Simulation summary

1. TiS2 (P63mc, No. 186), two-dimensional (2D) nanosheet, 3-layer slab: r²SCAN+D3(BJ) (remark: doubtful: the smearing may have much effect on the result) electron affinity χ 5.89 eV
2. ZrGeO4 (I41/amd, No. 141): SCAN+rVV10 directionally averaged hole effective mass (harmonic mean) 2.527 mₑ
3. MgNiIn (Pnma), (010) surface, 6.4 Å film: DFT (PBEsol) electron work function 3.98 eV
4. YNiCuSi2 (I-4m2): hybrid DFT (HSE06) DOS near EF (about ±0.2 eV) 0.288 states/eV per atom
5. ScRh2CoC (P4/mmm), Pd substituting for Rh, 1 in 12: vdW-DF3-opt2 DOS near EF (about ±0.4 eV) 0.425 states/eV per atom
6. V5W2Cr(100) (I4/mmm, No. 139), t_film = 4.2 Å: hybrid DFT (HSE06) electron work function 4.77 eV
7. Ti2TaGe6(001) (C222, No. 21), t_film = 13.5 Å: hybrid DFT (HSE06) DOS near EF (about ±0.2 eV) 0.470 states/eV per atom
8. VSnS2Se2 (Pm), Bi substituting for Sn (next to 1 S and 5 Se), 12.5% Bi: DFT-LDA (remark: doubtful: the cells may differ in a second way, such as a distortion that only some of them made, so their differences needn't come from the stated change) DOS near EF (about ±0.4 eV) 0.515 states/eV per atom, spin polarization near EF 27.20 %, net spin magnetisation per cell 4.627 Bohr magnetons, largest local spin magnetic moment μ_spin 1.139 Bohr magnetons